{"formula": "In2AlN3", "sg": "R3, no. 146", "case": "arsenic-on-nitrogen substitution (site 2 of 4), 1 out of 24", "xc": "GGA-PBEsol", "substitution energy [eV]": 2.71}
{"formula": "BaPdN", "sg": "P42/mmc", "case": "C substituting for N, 1 in 8", "xc": "GGA-PBEsol", "substitution energy [eV]": 1.63}
{"formula": "D03 Fe3Ga", "case": "zinc-on-gallium substitution, 1 out of 8", "xc": "r²SCAN", "substitution energy [eV]": 0.43}
{"formula": "CuHf2Bi3", "sg": "P-4m2, no. 115", "case": "zinc-on-copper substitution, 1 out of 4", "xc": "vdW-DF", "remark": "doubtful: it includes the strain energy of another functional's geometry", "substitution energy [eV]": -0.37}
{"formula": "HfRuGa5", "sg": "P4/mmm, no. 123", "case": "scandium-on-hafnium substitution, 1 out of 4", "xc": "r²SCAN", "substitution energy [eV]": -0.75}
{"formula": "In6P5As", "sg": "Pmm2, no. 25", "case": "zinc-on-indium substitution (site 4 of 4), 1 out of 12", "xc": "r²SCAN", "substitution energy [eV]": 0.79}
{"formula": "TiAg2", "sg": "P6/mmm, no. 191", "case": "cadmium-on-silver substitution, 1 out of 18", "xc": "GGA-PBEsol", "substitution energy [eV]": -0.24}
{"formula": "Cs2TaSBr5", "sg": "I4mm, no. 107", "case": "iodine-on-bromine substitution (site 2 of 2), 1 out of 20", "xc": "HSE", "remark": "doubtful: it includes the strain energy of another functional's geometry", "substitution energy [eV]": 0.62}
{"formula": "LaPdAgAl2", "sg": "Cmme, no. 67", "case": "lead-on-aluminum substitution (5-fold site), 1 out of 12", "xc": "BEEF-vdW", "remark": "doubtful: it includes the strain energy of another functional's geometry", "substitution energy [eV]": 0.84}
{"formula": "MnWN2", "sg": "P63/mmc, no. 194", "case": "molybdenum-on-tungsten substitution, 1 out of 8", "xc": "MACE-MPA-0 (machine-learned potential)", "substitution energy [eV]": -0.26}
{"formula": "MgSc3Ir2", "sg": "P4/mmm", "case": "Cd substituting for Mg, 1 in 4", "xc": "r²SCAN", "substitution energy [eV]": -0.48}
{"formula": "Pd6Ge2Sb", "sg": "P31m, no. 157", "case": "gallium-on-antimony substitution, 1 out of 6", "xc": "GGA-PBEsol", "remark": "doubtful", "substitution energy [eV]": -0.93}
{"formula": "Co2ZrSi2", "sg": "I4/mmm, no. 139", "case": "molybdenum-on-cobalt substitution, 1 out of 10", "xc": "HSE", "substitution energy [eV]": 2.07}
{"formula": "α-SrSiO3", "sg": "C2/c", "case": "Au substituting for Si (site 2 of 2), 1 in 6", "xc": "MS0", "remark": "doubtful: it includes the strain energy of another functional's geometry", "substitution energy [eV]": 11.04}
{"formula": "beta-AgAlO2", "case": "iridium-on-silver substitution, 1 out of 8", "xc": "SOGGA", "remark": "doubtful: it includes the strain energy of another functional's geometry", "substitution energy [eV]": 2.74}
{"formula": "PtIn2", "sg": "Fm-3m", "case": "W substituting for In, 1 in 16", "xc": "GGA-PBEsol", "substitution energy [eV]": 2.47}